When the gas-phase dissociative ionization e⁻ + Mo(NtBu)H2 → Mo(NtBu)H + H⁺ + 2 e⁻ is calculated with CCSD(T)//ωB97X-D3(BJ) (remark: not checked against measurements; some of this molecule's thresholds have a large triples correction), the thermochemical onset at 0 K is 16.41 eV. We ran DFT (r2SCAN) on an O atom (bonded to 3 In and 1 Ga at 1.93 to 2.25 Å) in amorphous In-Ga mixed oxide with a molar In-to-Ga ratio of 1:1 (sample 3, generated by quenching, no defect introduced) (remark: such values missed their lab check; a learned potential made the glass) and found that its ¹⁷O C_Q is 2.57 MHz and its quadrupole asymmetry parameter η is 0.54. We ran RPBE//rev-vdW-DF2 on the reaction AlF* + H* → Al* + HF* on Al/Rh-terminated RhAl(110) (remark: this method puts whole depositions too far uphill) and found that its ΔEr (each adsorbed species calculated separately) is 2.44 eV. When the sodium–selenium neutral-atom pair in isolation (zero of energy at infinitely separated atoms, lowest electronic state obtained) is calculated with scalar-relativistic Hartree-Fock (remark: not checked against measurements), the two-body interaction energy at 1.1 Å separation is 41.17 eV, the two-body interaction energy at 1.2 Å separation is 28.39 eV, the two-body interaction energy at 1.3 Å separation is 20.09 eV, the two-body interaction energy at 1.4 Å separation is 14.31 eV, the two-body interaction energy at 1.5 Å separation is 10.07 eV and the two-body interaction energy at 1.6 Å separation is 6.889 eV. When CH3OH adsorbed on Ir(111) already carrying 3.9 F adatoms per square nanometre (cell cross-section 1.03 nm^2) is calculated with RPBE//rev-vdW-DF2 (remark: the same calculation in rev-vdW-DF2 missed its lab check on clean surfaces), the Ead (negative = bound) is -0.70 eV and the E_ads − E_ads(clean surface), positive if weaker is -0.66 eV. When the reaction Ru(EtCp)2 → C14H17Ru* + H* (by C-H scission; Ru(EtCp)2 = bis(ethylcyclopentadienyl)ruthenium) at a full inhibitor layer of 1,3-dimethylimidazol-2-ylidene (bound by IMe → C5H7N2* + ½ H2; 3.4 per nm²), less one molecule per cell, on clean (111) facet of Cu (simulation cell cross-section 1.48 nm²) is calculated with r2SCAN+rVV10 (remark: not checked against measurements), the reaction energy to the adsorbed products, relative to the separated reactants is 0.00 eV. When the reaction Ta(NH2)Cl3* → Ta(NH)Cl3* + H* on N-terminated ε-TaN(10-11) is calculated with rev-vdW-DF2 (remark: this method puts whole depositions too far uphill), the ΔEr (each adsorbed species calculated separately) is -1.05 eV. We ran r2SCAN+rVV10//rev-vdW-DF2 on CH2C_ads → CHC_ads + H_ads on silicon-terminated NbSi2(10-12) (remark: the same calculation in rev-vdW-DF2 missed its lab check) and found that its barrier height from the adsorbed reactant to the transition state is 0.75 eV. When a substitutional tin dopant paired with a substitutional boron dopant in diamond cubic elemental silicon (Fd-3m) (charge -1, atom: B with 3 Si at 2.06 Å and 1 Sn at 2.29 Å, part of the defect) is calculated with HSE06 ΔSCF on r2SCAN geometries (remark: such values missed their lab check, which had only other elements; one k-point can split like atoms by about 0.3 eV), the B 1s XPS chemical shift vs. B on the Si site (q = -1) is -0.12 eV. We ran r2SCAN+rVV10 on WF6 on amorphous SiO2 bearing 4.1 nm⁻² F (coverage 0.69 × 10¹⁴ cm⁻², molecular state) (remark: one small patch, and a learned potential made the glass; the surface is metastable, as it has a lower form) and found that its nearest nonbonded approach of adsorbate W to surface O is 3.76 Å and its largest adsorption-induced change in W-F bond length is -0.005 Å. When a substrate-free layer, 1.06 nm thick, parallel to the (110) plane of AlIr (Pm-3m) (5-atomic-layer slab, ordered Cl adsorption on the top side at a coverage of 7.9 × 10¹⁴ atoms/cm², conduction along [1-10] at 300 K) is calculated with PBEsol on rescaled r2SCAN geometries (remark: not checked against measurements; the adsorbed atoms are so close that they probably repel and overlap), the G_ball/W is 4.77 G₀/nm, the ballistic conductance normalised to cross-sectional area is 0.350 ×10¹⁵ S/m², the bulk-normalized ballistic conductance per area is 1.09, the fraction of bulk conductivity at the same constant scattering time is 0.664 and the fraction of the adsorbate-free film's ballistic conductance along the same lattice direction is 0.639. When bcc Mo Σ5 (001) twist grain boundary containing S (1 solute atom per 0.99 nm²) is calculated with RPBE (remark: only its sign in r2SCAN was checked against measurements), the Rice-Wang change in cleavage work per impurity atom (negative when embrittling), impurity at its minimum-energy site on either cleaved surface is -2.24 eV. When interstitial Ga in amorphous Si4O5N2 (εF = Eg/2, referenced to the VBM) is calculated with r2SCAN+rVV10 on r2SCAN geometries (remark: not checked against measurements; a learned potential made the glass; the cell was lower at charge 0, which isn't counted), the equilibrium charge state is 1 e. When the reaction ScCp3* + H* → ScCp2* + CpH* on Al/Sc-terminated Al3Sc(111) is calculated with r2SCAN+rVV10//rev-vdW-DF2 (remark: the same calculation in rev-vdW-DF2 missed its lab check; only an estimate, as no saddle converged), the Ea relative to separately adsorbed reactants is 1.87 eV. We ran CCSD(T)//ωB97X-D3(BJ) on the electron-induced loss of a singly charged chlorine cation from gas-phase SiCl3(O2CH) leaving neutral SiCl2(O2CH) and 2 free electrons (remark: not checked against measurements) and found that its thermochemical onset at 0 K is 17.68 eV. We ran r2SCAN-D4//ωB97X-D3(BJ) on the dissociation of an isolated ZrCl3(O2CH) molecule into ZrCl2(O2CH) and Cl⁻ upon capture of a free electron (remark: not checked against measurements) and found that its thermochemical onset at 0 K is 1.20 eV.